Relaxed structures from a DFT study of a regular O atom near the interface of GeO2 on Ge(001)

They can include metastable forms and reference structures, such as a clean host or a free molecule. Learned potentials proposed many of the starting structures, and made any amorphous part.

A reaction's end (Ge124H7O63, charge +1), relaxed in r2SCAN:
194
Lattice="11.3532 0 0 0 11.3532 0 0.4811 -0.3806 28.5721" pbc="T T T"
O 5.014 4.822 0.106
H 4.362 9.266 0.058
O 5.787 0.57 0.596
O 3.166 2.826 0.82
O 8.578 8.228 0.788
H 11.15 5.427 1.02
Ge 7.213 1.371 1.312
Ge 2.031 7.436 1.282
Ge 9.761 9.473 1.305
Ge 1.97 1.651 1.431
Ge 4.285 4.027 1.509
Ge 10.185 4.357 1.524
Ge 3.867 9.163 1.482
Ge 7.454 7.109 1.656
Ge 8.607 11.19 2.644
Ge 0.184 2.751 2.75
Ge 2.948 5.634 2.741
Ge 0.197 8.399 2.651
Ge 3.057 11.178 2.693
Ge 5.92 2.79 2.83
Ge 5.739 8.354 2.854
Ge 8.748 5.594 3.021
Ge 4.493 1.254 4.15
Ge 10.076 1.263 4.081
Ge 1.529 9.88 4.141
Ge 1.557 4.197 4.187
Ge 7.192 9.859 4.165
Ge 7.266 4.169 4.313
Ge 4.401 6.906 4.271
Ge 10.222 7.045 4.26
Ge 3.027 2.725 5.525
Ge 8.715 2.688 5.595
Ge 2.967 8.423 5.572
Ge 8.683 8.458 5.562
Ge 0.12 11.258 5.58
Ge 5.819 5.546 5.706
Ge 0.208 5.584 5.679
Ge 5.858 11.255 5.652
Ge 1.579 1.332 6.961
Ge 10.112 4.136 7.024
Ge 7.277 7.026 7.005
Ge 4.409 9.82 7.011
Ge 10.073 9.851 7.032
Ge 7.291 1.31 7.051
Ge 4.401 4.102 7.058
Ge 1.614 7.006 7.067
Ge 2.987 -0.092 8.389
Ge 0.193 2.732 8.433
Ge 8.678 5.58 8.401
Ge 0.153 8.421 8.433
Ge 5.849 8.417 8.438
Ge 8.684 -0.1 8.485
Ge 5.853 2.714 8.454
Ge 3.019 5.567 8.474
Ge 4.404 1.298 9.84
Ge 7.267 4.178 9.829
Ge 10.08 6.99 9.838
Ge 1.599 9.837 9.824
Ge 10.134 1.32 9.871
Ge 1.591 4.14 9.884
Ge 4.456 6.989 9.878
Ge 7.249 9.831 9.891
Ge 8.708 2.786 11.23
Ge 11.51 5.592 11.248
Ge 0.208 -0.122 11.265
Ge 5.782 -0.116 11.279
Ge 3.036 2.721 11.297
Ge 5.859 5.552 11.29
Ge 3.024 8.441 11.256
Ge 8.672 8.39 11.291
Ge 7.211 1.395 12.573
Ge 1.601 7.005 12.634
Ge 1.633 1.262 12.707
Ge 4.443 4.15 12.735
Ge 10.094 4.204 12.689
Ge 7.235 6.981 12.721
Ge 10.162 9.793 12.67
Ge 4.384 9.84 12.768
Ge 8.62 -0.091 13.861
Ge 0.247 2.772 14.009
Ge 2.983 5.6 14.076
Ge 8.677 5.605 14.147
Ge 0.24 8.368 14.14
Ge 5.868 2.717 14.155
Ge 5.777 8.367 14.15
Ge 3.009 -0.091 14.28
Ge 9.944 1.432 15.203
Ge 7.294 9.871 15.329
Ge 1.648 4.13 15.495
Ge 7.267 4.181 15.574
Ge 10.188 6.928 15.566
Ge 4.294 6.993 15.621
Ge 4.537 1.271 15.674
Ge 1.669 9.69 15.721
H 11.064 0.478 15.92
Ge 9.093 8.858 16.583
Ge 8.943 2.936 16.842
Ge 6.036 -0.214 16.934
Ge 3.342 3.033 16.932
Ge 11.386 5.264 16.911
Ge 5.648 5.449 16.9
Ge 10.994 10.445 16.907
Ge 3.019 8.348 17.325
O 10.182 4.051 17.373
O 4.487 4.259 17.546
H 6.94 0.632 17.827
H 0.635 5.665 18.236
O 6.389 6.452 18.172
O 8.398 8.819 18.22
O 10.716 0.057 18.365
O 8.483 2.151 18.357
O 2.512 2.453 18.381
Ge 4.74 9.712 18.422
O 2.121 7.443 18.631
O 10.702 7.514 19.324
O 3.952 11.061 19.251
O 6.722 3.882 19.555
Ge 9.199 8.36 19.71
O 5.557 8.744 19.671
O 1.077 9.764 19.69
Ge 6.362 7.194 19.765
Ge 0.974 8.021 19.84
Ge 8.232 3.014 19.858
Ge 11.022 10.779 19.977
Ge 2.58 2.929 20.065
O 9.599 4.027 20.204
O 3.828 4.12 20.308
O 1.086 3.736 20.425
O 7.974 7.392 20.464
O 9.689 9.803 20.585
Ge 5.488 4.381 20.722
Ge 3.952 0.211 20.917
O 5.601 6.113 20.919
O 11.409 0.767 20.971
O 2.799 1.508 21.05
O 8.03 1.889 21.172
O 5.573 0.725 21.312
Ge 10.949 3.915 21.309
O 1.251 7.64 21.517
O 3.507 10.19 21.881
O 10.913 5.475 22.037
Ge 6.559 1.904 22.131
O 5.89 3.526 22.194
O 10.685 2.791 22.611
O 5.695 8.389 22.59
Ge 11.196 1.127 22.678
Ge 0.435 6.747 22.806
Ge 4.426 9.476 23.18
O 10.007 0.03 23.266
O 3.394 2.812 23.573
O 10.451 7.571 23.626
O 1.264 0.975 23.682
O 7.717 6.422 23.727
O 6.974 1.512 23.757
Ge 6.127 7.172 23.805
O 1.716 6.241 23.887
H 3.931 3.511 23.967
O 4.685 6.133 23.984
O 3.227 8.615 24.111
O 5.02 10.823 24.123
Ge 2.105 2.219 24.585
Ge 9.251 6.731 24.627
Ge 3.194 6.927 24.563
O 7.916 10.342 24.648
Ge 6.55 0.083 24.662
Ge 9.509 -0.279 24.925
O 1.012 3.541 24.892
O 10.073 5.252 25.089
O 6.037 8.247 25.198
O 10.495 9.785 25.542
H 9.484 0.96 25.793
O 2.827 1.49 25.998
Ge 11.251 4.307 25.981
O 8.75 7.635 26.054
O 6.395 0.672 26.301
O 3.089 6.703 26.294
O 1.712 10.169 26.484
Ge 7.105 8.023 26.552
O 10.383 3.005 26.783
O 11.801 7.72 26.903
Ge 11.528 9.44 26.882
Ge 2.658 0.142 27.079
O 0.862 5.099 27.218
O 6.395 6.613 27.292
Ge 1.732 6.627 27.429
O 6.923 9.464 27.527
O 4.192 10.759 27.494
O 8.13 4.362 27.644
Ge 5.932 10.934 27.574
Ge 9.359 3.227 28.203
Ge 6.955 5.41 28.439
O 10.805 9.918 28.408
O 1.772 0.666 28.495
O 8.6 1.657 28.51

A reaction's end (Ge124H7O63, charge +1), relaxed in r2SCAN:
194
Lattice="11.3532 0 0 0 11.3532 0 0.4811 -0.3806 28.5721" pbc="T T T"
O 5.02 4.824 0.107
H 4.373 9.273 0.06
O 5.791 0.57 0.589
O 3.17 2.824 0.823
O 8.586 8.228 0.787
H 11.162 5.419 1.024
Ge 7.217 1.368 1.309
Ge 2.04 7.438 1.279
Ge 9.769 9.474 1.303
Ge 1.979 1.648 1.445
Ge 4.29 4.026 1.51
Ge 10.193 4.352 1.526
Ge 3.877 9.165 1.484
Ge 7.463 7.109 1.657
Ge 0.206 8.4 2.649
Ge 8.614 11.19 2.643
Ge 2.954 5.635 2.74
Ge 3.07 11.177 2.701
Ge 0.192 2.748 2.758
Ge 5.927 2.789 2.829
Ge 5.748 8.353 2.857
Ge 8.757 5.593 3.021
Ge 10.082 1.26 4.084
Ge 1.538 9.879 4.142
Ge 4.505 1.254 4.154
Ge 1.565 4.198 4.19
Ge 7.201 9.859 4.167
Ge 7.274 4.169 4.311
Ge 4.408 6.905 4.272
Ge 10.231 7.046 4.26
Ge 3.037 2.725 5.527
Ge 8.723 2.69 5.595
Ge 2.975 8.422 5.573
Ge 8.693 8.457 5.564
Ge 0.13 11.255 5.582
Ge 5.827 5.545 5.706
Ge 0.217 5.585 5.68
Ge 5.87 11.255 5.656
Ge 1.585 1.334 6.962
Ge 10.117 4.139 7.025
Ge 7.285 7.025 7.006
Ge 4.416 9.82 7.01
Ge 10.088 9.845 7.036
Ge 7.303 1.31 7.053
Ge 4.413 4.1 7.061
Ge 1.624 7.004 7.069
Ge 2.993 -0.092 8.387
Ge 0.199 2.735 8.433
Ge 8.683 5.58 8.406
Ge 0.162 8.409 8.442
Ge 5.856 8.419 8.436
Ge 8.703 -0.096 8.482
Ge 5.866 2.713 8.457
Ge 3.029 5.565 8.475
Ge 4.408 1.3 9.835
Ge 7.281 4.174 9.839
Ge 1.606 9.834 9.823
Ge 10.145 1.325 9.876
Ge 1.594 4.147 9.885
Ge 4.467 6.985 9.877
Ge 10.088 6.98 9.854
Ge 7.265 9.835 9.877
Ge 8.723 2.787 11.247
Ge 0.218 -0.124 11.265
Ge 5.807 -0.106 11.259
Ge 3.036 2.726 11.289
Ge 5.869 5.55 11.293
Ge 11.504 5.569 11.276
Ge 3.033 8.437 11.252
Ge 8.678 8.399 11.287
Ge 7.22 1.393 12.575
Ge 1.6 7.009 12.636
Ge 1.645 1.262 12.7
Ge 4.437 4.153 12.728
Ge 10.122 4.159 12.745
Ge 7.26 6.976 12.716
Ge 4.433 9.825 12.732
Ge 10.136 9.83 12.671
Ge 8.626 -0.045 13.9
Ge 0.253 2.69 14.085
Ge 5.875 2.733 14.138
Ge 2.971 5.594 14.076
Ge 5.798 8.357 14.142
Ge 11.557 8.385 14.12
Ge 3.084 -0.077 14.216
Ge 8.7 5.614 14.156
Ge 7.312 9.848 15.335
Ge 10.021 1.322 15.357
Ge 1.653 4.113 15.502
Ge 7.254 4.21 15.555
Ge 10.222 6.938 15.59
Ge 4.288 6.997 15.601
Ge 1.791 9.632 15.575
Ge 4.566 1.274 15.664
Ge 9.105 8.842 16.623
H 0.85 10.583 16.605
Ge 8.913 2.946 16.785
Ge 3.354 3.023 16.922
Ge 11.393 5.242 16.928
Ge 5.633 5.457 16.898
Ge 10.539 10.878 16.884
Ge 6.038 11.12 16.928
O 10.12 4.091 17.342
Ge 3.019 8.345 17.324
O 4.492 4.251 17.543
H 6.937 0.601 17.838
O 6.339 6.479 18.172
O 8.401 2.202 18.309
H 0.627 5.604 18.269
O 8.391 8.794 18.251
O 2.55 2.408 18.372
Ge 4.73 9.717 18.432
O 10.527 0.188 18.512
O 2.082 7.42 18.583
O 10.661 7.425 19.341
O 3.92 11.052 19.258
O 0.982 9.734 19.539
O 6.701 3.931 19.562
Ge 9.181 8.302 19.738
O 5.536 8.752 19.687
Ge 8.204 3.039 19.827
Ge 6.325 7.191 19.778
Ge 0.928 7.999 19.788
Ge 2.579 2.919 20.046
Ge 10.974 10.742 20.01
O 9.587 4.025 20.185
O 1.054 3.69 20.347
O 3.795 4.14 20.298
O 7.937 7.353 20.483
O 9.685 9.723 20.642
Ge 5.454 4.389 20.729
Ge 3.944 0.209 20.922
O 5.551 6.122 20.933
O 11.507 0.644 21.044
O 2.821 1.529 21.067
O 8.01 1.902 21.135
O 5.576 0.697 21.306
Ge 10.947 3.9 21.275
O 1.224 7.677 21.478
O 3.487 10.195 21.89
O 10.943 5.459 22.003
Ge 6.551 1.897 22.11
O 5.855 3.509 22.185
O 10.704 2.769 22.573
O 5.687 8.4 22.588
Ge 11.218 1.109 22.706
Ge 0.433 6.754 22.768
Ge 4.416 9.482 23.183
O 9.988 0.058 23.295
O 3.4 2.812 23.598
O 10.44 7.56 23.592
O 1.265 0.977 23.738
O 6.975 1.508 23.736
O 7.708 6.422 23.712
O 1.715 6.252 23.846
Ge 6.119 7.174 23.795
H 3.946 3.506 23.988
O 4.678 6.133 23.968
O 3.224 8.618 24.118
O 5.011 10.829 24.126
Ge 3.188 6.924 24.548
Ge 2.109 2.235 24.616
Ge 9.245 6.731 24.608
Ge 6.545 0.089 24.654
O 7.905 10.34 24.653
Ge 9.495 -0.279 24.947
O 1.013 3.562 24.891
O 10.063 5.252 25.078
O 6.027 8.239 25.195
O 10.491 9.779 25.54
H 9.46 0.942 25.839
O 2.823 1.525 26.043
Ge 11.243 4.317 25.978
O 8.747 7.635 26.035
O 6.39 0.681 26.293
O 3.081 6.677 26.275
Ge 7.105 8.024 26.542
O 1.706 10.194 26.471
O 10.383 3.008 26.779
O 0.462 7.73 26.892
Ge 11.533 9.448 26.877
Ge 2.66 0.15 27.09
O 0.842 5.111 27.224
O 6.402 6.617 27.295
Ge 1.734 6.628 27.423
O 6.927 9.468 27.513
O 4.195 10.757 27.487
O 8.136 4.364 27.648
Ge 5.934 10.938 27.565
Ge 9.365 3.226 28.204
Ge 6.96 5.412 28.441
O 10.809 9.919 28.405
O 1.778 0.644 28.519
O 8.604 1.656 28.508

A reaction's end (Ge124H7O63, charge +1), relaxed in r2SCAN:
194
Lattice="11.3532 0 0 0 11.3532 0 0.4811 -0.3806 28.5721" pbc="T T T"
O 5.014 4.822 0.109
H 4.362 9.271 0.061
O 5.786 0.568 0.595
O 3.165 2.822 0.825
O 8.58 8.224 0.789
H 11.151 5.423 1.023
Ge 7.213 1.366 1.313
Ge 2.032 7.434 1.283
Ge 9.763 9.47 1.307
Ge 1.973 1.646 1.44
Ge 4.285 4.024 1.512
Ge 10.186 4.352 1.527
Ge 3.868 9.162 1.485
Ge 7.455 7.106 1.657
Ge 8.607 11.185 2.647
Ge 2.947 5.631 2.744
Ge 0.198 8.395 2.655
Ge 3.059 11.174 2.701
Ge 0.184 2.745 2.754
Ge 5.92 2.786 2.832
Ge 5.739 8.349 2.857
Ge 8.748 5.589 3.023
Ge 10.076 1.258 4.086
Ge 1.53 9.876 4.146
Ge 4.495 1.25 4.155
Ge 1.557 4.193 4.19
Ge 7.191 9.854 4.168
Ge 7.266 4.165 4.316
Ge 4.401 6.902 4.275
Ge 10.222 7.04 4.263
Ge 3.027 2.72 5.529
Ge 8.715 2.684 5.599
Ge 2.967 8.418 5.577
Ge 8.681 8.45 5.566
Ge 0.121 11.253 5.588
Ge 5.819 5.541 5.71
Ge 0.207 5.578 5.682
Ge 5.859 11.25 5.657
Ge 1.579 1.33 6.969
Ge 10.11 4.132 7.03
Ge 7.276 7.02 7.013
Ge 4.407 9.816 7.016
Ge 10.072 9.842 7.034
Ge 7.292 1.304 7.054
Ge 4.402 4.096 7.062
Ge 1.612 7 7.07
Ge 2.987 -0.096 8.398
Ge 0.19 2.729 8.441
Ge 8.675 5.572 8.411
Ge 0.147 8.409 8.436
Ge 5.845 8.413 8.443
Ge 8.686 -0.107 8.485
Ge 5.853 2.706 8.457
Ge 3.017 5.56 8.477
Ge 4.406 1.296 9.848
Ge 7.267 4.164 9.838
Ge 1.587 9.83 9.822
Ge 10.134 1.31 9.875
Ge 1.587 4.142 9.893
Ge 4.451 6.982 9.88
Ge 10.079 6.98 9.851
Ge 7.249 9.829 9.891
Ge 8.706 2.767 11.24
Ge 3.006 8.431 11.249
Ge 0.205 -0.131 11.273
Ge 5.794 -0.115 11.283
Ge 3.028 2.718 11.3
Ge 5.854 5.542 11.289
Ge 11.501 5.58 11.272
Ge 8.668 8.39 11.294
Ge 7.225 1.377 12.601
Ge 1.63 1.256 12.712
Ge 4.433 4.148 12.737
Ge 10.108 4.159 12.704
Ge 1.586 7.012 12.655
Ge 7.238 6.969 12.715
Ge 4.376 9.834 12.736
Ge 10.141 9.802 12.682
Ge 8.653 -0.069 13.92
Ge 11.58 2.712 14.052
Ge 2.968 5.595 14.083
Ge 8.676 5.573 14.129
Ge 5.742 8.347 14.111
Ge 5.867 2.722 14.15
Ge 11.58 8.402 14.156
Ge 3.026 -0.1 14.257
Ge 7.228 9.865 15.288
Ge 10.048 1.326 15.353
Ge 1.648 4.101 15.491
Ge 10.227 6.866 15.539
Ge 7.263 4.177 15.575
Ge 4.271 7.004 15.618
Ge 4.541 1.272 15.663
Ge 1.66 9.744 15.727
Ge 8.877 8.627 16.522
H 10.11 9.798 16.462
Ge 11.202 11.077 16.732
Ge 8.934 2.909 16.816
Ge 6.022 -0.217 16.929
Ge 3.353 3.032 16.926
Ge 11.394 5.218 16.926
Ge 5.644 5.464 16.89
Ge 2.999 8.37 17.324
O 10.132 4.067 17.369
O 4.496 4.262 17.538
H 6.962 0.611 17.801
O 6.397 6.489 18.148
O 8.43 8.877 18.201
O 8.454 2.158 18.348
H 0.622 5.635 18.254
O 10.753 0.16 18.375
O 2.528 2.447 18.381
Ge 4.723 9.727 18.427
O 2.117 7.418 18.607
O 10.697 7.495 19.311
O 3.95 11.081 19.259
O 6.731 3.917 19.554
O 1.099 9.745 19.627
Ge 9.218 8.376 19.691
O 5.556 8.762 19.667
Ge 8.233 3.028 19.846
Ge 6.363 7.213 19.754
Ge 0.971 8.006 19.812
Ge 11.075 10.783 19.937
Ge 2.595 2.945 20.06
O 9.612 4.025 20.193
O 3.832 4.149 20.292
O 1.093 3.742 20.404
O 7.981 7.422 20.439
O 9.72 9.829 20.534
Ge 5.492 4.4 20.718
Ge 3.964 0.228 20.927
O 5.609 6.134 20.911
O 11.494 0.726 20.978
O 2.831 1.542 21.065
O 8.031 1.916 21.171
O 5.589 0.727 21.32
Ge 10.959 3.906 21.3
O 1.236 7.645 21.495
O 3.511 10.208 21.887
O 10.922 5.458 22.044
Ge 6.564 1.922 22.131
O 5.882 3.54 22.19
O 10.704 2.765 22.588
O 5.698 8.405 22.59
Ge 11.232 1.106 22.67
Ge 0.436 6.748 22.793
Ge 4.431 9.491 23.184
O 10.036 0.011 23.251
O 3.408 2.821 23.593
O 10.451 7.57 23.614
O 1.286 0.974 23.697
O 7.718 6.43 23.717
O 6.976 1.533 23.759
Ge 6.129 7.183 23.801
O 1.723 6.253 23.87
H 3.942 3.521 23.99
O 4.687 6.144 23.976
O 3.233 8.627 24.114
O 5.027 10.837 24.129
Ge 2.113 2.229 24.599
Ge 9.252 6.734 24.62
Ge 3.197 6.937 24.557
O 7.923 10.356 24.631
Ge 6.559 0.099 24.66
Ge 9.521 -0.275 24.909
O 1.008 3.546 24.887
O 10.07 5.254 25.086
O 6.041 8.252 25.198
O 10.486 9.783 25.548
H 9.503 0.973 25.764
O 2.825 1.509 26.021
Ge 11.249 4.31 25.98
O 8.752 7.634 26.049
O 6.408 0.676 26.304
O 3.089 6.701 26.286
O 1.707 10.184 26.474
Ge 7.108 8.022 26.552
O 10.383 3.007 26.784
O 0.455 7.726 26.896
Ge 11.53 9.445 26.881
Ge 2.662 0.145 27.083
O 0.859 5.104 27.217
O 6.398 6.611 27.291
Ge 1.734 6.63 27.425
O 6.928 9.463 27.526
O 4.198 10.756 27.481
O 8.13 4.358 27.647
Ge 5.937 10.934 27.57
Ge 9.36 3.224 28.205
Ge 6.955 5.408 28.44
O 10.811 9.914 28.412
O 1.779 0.65 28.507
O 8.602 1.653 28.513

A reaction's end (Ge124H7O63, charge +1), relaxed in HSE06:
194
Lattice="11.3532 0 0 0 11.3532 0 0.4811 -0.3806 28.5721" pbc="T T T"
O 5.009 4.842 0.143
H 4.333 9.289 0.073
O 5.802 0.552 0.589
O 8.581 8.239 0.82
O 3.16 2.83 0.858
H 11.161 5.434 1.037
Ge 7.206 1.358 1.326
Ge 2.026 7.429 1.296
Ge 9.765 9.477 1.328
Ge 1.967 1.654 1.451
Ge 4.279 4.03 1.53
Ge 10.188 4.365 1.535
Ge 3.856 9.166 1.503
Ge 7.454 7.114 1.662
Ge 0.194 8.394 2.666
Ge 3.046 11.179 2.714
Ge 8.604 11.189 2.663
Ge 0.178 2.752 2.761
Ge 5.912 2.782 2.839
Ge 2.942 5.636 2.758
Ge 5.735 8.353 2.864
Ge 8.742 5.595 3.029
Ge 10.072 1.264 4.091
Ge 4.486 1.253 4.163
Ge 1.55 4.197 4.197
Ge 1.521 9.876 4.154
Ge 7.185 9.858 4.176
Ge 7.261 4.165 4.317
Ge 4.396 6.908 4.282
Ge 10.216 7.044 4.271
Ge 3.021 2.726 5.532
Ge 8.712 2.689 5.6
Ge 2.963 8.424 5.58
Ge 8.677 8.458 5.569
Ge 0.113 11.258 5.589
Ge 5.814 5.544 5.71
Ge 0.202 5.584 5.687
Ge 5.853 11.255 5.662
Ge 1.573 1.333 6.965
Ge 10.105 4.136 7.029
Ge 7.272 7.025 7.007
Ge 4.403 9.82 7.018
Ge 10.065 9.852 7.037
Ge 7.287 1.312 7.055
Ge 4.395 4.103 7.062
Ge 1.609 7.008 7.071
Ge 2.982 -0.09 8.392
Ge 0.187 2.732 8.434
Ge 8.671 5.581 8.403
Ge 0.146 8.423 8.434
Ge 5.845 8.417 8.439
Ge 8.678 -0.098 8.489
Ge 5.848 2.715 8.456
Ge 3.013 5.567 8.476
Ge 4.399 1.301 9.841
Ge 7.261 4.18 9.829
Ge 10.074 6.993 9.837
Ge 1.592 9.838 9.822
Ge 10.128 1.322 9.871
Ge 1.585 4.141 9.884
Ge 4.45 6.99 9.875
Ge 7.242 9.832 9.891
Ge 8.703 2.79 11.227
Ge 11.504 5.593 11.244
Ge 3.019 8.443 11.249
Ge 0.201 -0.12 11.261
Ge 5.777 -0.115 11.278
Ge 3.029 2.723 11.296
Ge 5.85 5.553 11.286
Ge 8.666 8.393 11.288
Ge 7.209 1.396 12.567
Ge 1.598 7.006 12.625
Ge 1.625 1.262 12.701
Ge 4.436 4.152 12.731
Ge 10.089 4.208 12.683
Ge 7.227 6.984 12.714
Ge 10.159 9.793 12.666
Ge 4.375 9.842 12.761
Ge 8.616 -0.093 13.857
Ge 0.24 2.775 14
Ge 5.861 2.715 14.143
Ge 2.975 5.603 14.071
Ge 8.669 5.609 14.134
Ge 0.24 8.371 14.126
Ge 5.766 8.368 14.139
Ge 3 -0.092 14.269
Ge 9.935 1.438 15.201
Ge 7.277 9.876 15.318
Ge 1.637 4.132 15.488
Ge 10.185 6.936 15.544
Ge 7.257 4.184 15.554
Ge 4.285 7.001 15.612
Ge 4.526 1.274 15.657
Ge 1.656 9.696 15.708
H 11.102 0.535 15.926
Ge 9.089 8.868 16.554
Ge 8.927 2.946 16.832
Ge 6.019 -0.209 16.925
Ge 3.333 3.032 16.916
Ge 11.371 5.269 16.893
Ge 5.64 5.449 16.88
Ge 10.981 10.475 16.874
O 10.157 4.071 17.342
Ge 3.007 8.354 17.311
O 4.489 4.25 17.503
H 6.929 0.641 17.81
H 0.626 5.678 18.212
O 6.394 6.427 18.154
O 8.421 8.817 18.193
O 8.469 2.164 18.342
O 10.736 0.045 18.357
O 2.526 2.449 18.371
Ge 4.728 9.715 18.415
O 2.112 7.436 18.602
O 10.698 7.502 19.312
O 3.962 11.048 19.274
O 6.74 3.892 19.565
O 5.559 8.724 19.623
Ge 6.365 7.183 19.734
Ge 9.202 8.355 19.685
O 1.074 9.732 19.667
Ge 0.969 7.996 19.817
Ge 8.238 3.012 19.851
Ge 2.596 2.928 20.049
Ge 11.041 10.76 19.962
O 9.62 3.995 20.197
O 3.847 4.111 20.274
O 1.101 3.719 20.419
O 7.972 7.394 20.426
O 9.7 9.793 20.551
Ge 5.495 4.385 20.712
Ge 3.968 0.211 20.93
O 5.604 6.113 20.889
O 11.466 0.713 20.976
O 2.84 1.525 21.045
O 8.022 1.894 21.162
O 5.581 0.727 21.328
Ge 10.966 3.891 21.3
O 1.23 7.61 21.489
O 3.526 10.205 21.908
Ge 6.564 1.913 22.129
O 10.937 5.432 22.054
O 5.89 3.528 22.176
O 10.706 2.747 22.578
O 5.686 8.38 22.597
Ge 11.25 1.1 22.671
Ge 0.434 6.731 22.794
Ge 4.44 9.478 23.198
O 10.09 -0.011 23.278
O 3.408 2.867 23.625
O 10.447 7.535 23.618
O 1.315 1.002 23.674
O 7.711 6.412 23.719
O 6.968 1.532 23.756
Ge 6.123 7.16 23.798
O 1.725 6.26 23.868
H 3.939 3.559 24.03
O 4.681 6.134 23.989
O 3.251 8.613 24.13
O 5.056 10.814 24.131
Ge 2.117 2.244 24.606
Ge 9.241 6.712 24.617
Ge 3.195 6.926 24.566
O 7.938 10.379 24.63
Ge 6.57 0.104 24.664
Ge 9.538 -0.28 24.92
O 0.99 3.531 24.913
O 10.057 5.245 25.108
O 6.047 8.226 25.188
O 10.468 9.78 25.603
H 9.524 0.98 25.759
O 2.819 1.516 26.023
Ge 11.236 4.304 25.995
O 8.733 7.616 26.035
O 6.411 0.663 26.307
O 3.073 6.684 26.289
Ge 7.1 8.009 26.545
O 1.689 10.221 26.48
O 10.371 3.012 26.805
O 0.484 7.749 26.946
Ge 11.538 9.458 26.912
Ge 2.663 0.161 27.089
O 0.839 5.115 27.22
O 6.404 6.606 27.297
Ge 1.736 6.62 27.439
O 6.9 9.45 27.506
O 4.196 10.774 27.481
Ge 5.933 10.928 27.57
O 8.113 4.341 27.685
Ge 9.355 3.221 28.225
Ge 6.949 5.411 28.449
O 10.838 9.917 28.448
O 1.792 0.667 28.513
O 8.617 1.655 28.556
